r²SCAN+rVV10 predicts that 2H-MoS2 (P63/mmc) with a substitutional Os_Mo density of 7.7×10²⁰ cm⁻³ (4.17% of the Mo sublattice) (bulk layered crystal, periodic array of neutral dopants, at the undoped r2SCAN+rVV10 lattice, second-lowest competing form, site symmetry m) (remark: not checked against measurements) has a total-energy difference relative to the preferred form with mm2 site symmetry of 0.34 eV, a mean bond distance between the osmium atom and its first neighbours of 2.379 Å, a minimum nearest-neighbour distance of Os of 2.368 Å, a longest Os nearest-neighbor bond length of 2.402 Å and an off-centre displacement of osmium of 0.11 Å.